Simulation summary

| compound | case | method | remark | result |
|---|---|---|---|---|
| HF2⁻-induced splitting of the Si–N bond of the water-solvated silicon nitride cluster SiF3-NHSiF3 | 3 further explicit waters, etchant at 1 mol/L, associative path | ωB97M-V/SMD//B3LYP-D4 | this method missed its lab check; a structure keeps a stray imaginary mode | E_rel of intermediate 4 (adduct, electronic energy, zero at isolated reactants) -119.1 kJ mol⁻¹ |
| F⁻-induced Si–O bond scission in the SiO2 model cluster SiF3-OSiH3 in water | 4 further explicit waters, etchant at 1 mol/L, associative path | ωB97M-V/SMD//B3LYP-D4 | this method missed its lab check | E_rel of intermediate 4 (adduct, electronic energy, zero at isolated reactants) -91.5 kJ mol⁻¹; electronic energy change from the separated reactants to the fifth transition state (silicon–oxygen bond cleavage) -78.9 kJ mol⁻¹; electronic energy change from the isolated reactants to the product complex -98.0 kJ mol⁻¹ |